ordered Sc0.5Al0.5N in P4/mmm, +0.8% equibiaxial strain in (001) by N12 → lowest optical phonon at the zone centre (negative if imaginary) 168.6 cm⁻¹
Li2AgIrCl6 in P-3m1 by r²SCAN → mean electron mass 1.27 electron masses
NbTiSi4 in C2/m by HSE → energy of formation -0.42 eV per atom
SrCdZn2In in Imm2 by LDA (remark: doubtful: it includes the strain energy of another functional's geometry) → energy of formation -0.24 eV per atom